When the Mn$_\text{Ga}$–Be$_\text{Ga}$ center in hexagonal GaN (charge +1, spin 1, about Cs symmetry, nucleus: Ga with 4 N at 1.93 to 2.01 Å, 3.2 Å from the atom with the most spin, mean of 2 alike) is calculated with HSE, the C$_Q$(⁶⁹Ga) is 21.7 MHz, the asymmetry parameter η is 0.21, the ∫(ρ↑ − ρ↓) dV over the atom's Voronoi cell is 0.007 electrons, the l = 0 projected spin population in the atom's PAW sphere is 0.003 electrons and the integrated p spin density inside the atomic PAW sphere is 0.006 electrons.